Relaxed structures from a DFT study of Bi on As's site in In3AlAs4 (P-43m)

They can include metastable forms and reference structures, such as a clean host or a free molecule. Learned potentials proposed many of the starting structures, and made any amorphous part.

A periodic cell (Al6As23BiIn18, charge -2), relaxed in DD-RSH-CAM:
48
Lattice="-5.9727 -5.9727 5.9727 -5.9727 5.9727 5.9727 -5.9727 0 -11.9455" pbc="T T T"
In -8.929 0.017 -8.973
As -7.41 1.493 -7.44
Al -11.925 -5.936 -5.98
Al -6.003 0.045 -6.008
In -9.007 2.988 -6.016
In -9.035 -3.008 -5.93
As -7.422 -1.375 -4.609
As -4.504 1.41 -4.581
As -13.372 -1.407 -4.539
As -10.51 1.426 -4.541
Bi -10.146 -4.939 -4.188
In -11.875 -3.002 -3.069
In -5.985 -2.883 -3.036
In -14.935 0.028 -2.973
In -8.94 -0.017 -2.97
In -2.939 0.007 -2.998
In -11.981 3.001 -3.047
As -4.522 -1.394 -1.452
As -13.393 1.49 -1.45
As -10.636 4.558 -1.455
As -7.392 -4.345 -1.417
As -10.57 -1.373 -1.442
As -7.413 1.462 -1.433
In -9.002 -2.885 0
Al -11.978 0.038 -0.031
Al -5.998 0.002 -0.04
In -9.084 2.972 0.004
As -13.391 -1.422 1.297
As -1.461 -1.42 1.362
As -4.539 1.411 1.393
As -7.435 4.507 1.405
As -7.403 -1.387 1.451
As -10.562 1.393 1.487
In -11.945 -2.983 2.892
In -5.976 2.97 2.942
In -5.946 -2.969 2.965
In -8.963 -0.008 3.038
In -14.079 -0.83 3.829
As -7.379 -4.517 4.532
As -10.538 -1.45 4.542
As -4.536 -1.396 4.531
As -4.587 4.544 4.499
As -7.404 1.457 4.553
Al -12.046 0.01 5.892
In -8.945 -2.973 5.966
Al -5.977 0.019 5.971
In -9.016 2.967 5.982
As -10.556 1.384 7.387
